First-principles data

Compound & Space group & Case & Method & Remark & Number of unpaired electrons (q = +1) & Number of unpaired electrons (q = 0) \\
\hline
Sr$_2$TiO$_3$F$_2$ & P4/nmm & substitutional La impurity at the Sr site (LaSr), site 2c at 0.25 0.25 0.4 & r2SCAN with HSE06 band edges & further charges may be stable & 0.00 & 1 \\